Simulation summary

| Formula | System | Theory | Distance between the Sc and N atoms whose bond is broken in the reaction [Å] | Sc-N MBO (bond broken on reaction) | Distance between the Si and Cl atoms whose bond is broken in the reaction [Å] | Si-Cl MBO (bond broken on reaction) | Distance between the Sc and Cl atoms that become bonded in the reaction [Å] | Mayer bond order of the Sc–Cl bond formed in the reaction |
|---|---|---|---|---|---|---|---|---|
| product complex of the gas-phase ligand exchange Sc(Me-amd)Cp2 + SiH2Cl2 → ScCp2Cl + SiH2ClN(C(CH3)(NCH3))(CH3) | singlet; Me-amd: N,N'-dimethylacetamidinate | ωB97X-D3(BJ) | 2.35 | 0.36 | 2.81 | 0.23 | 2.46 | 0.78 |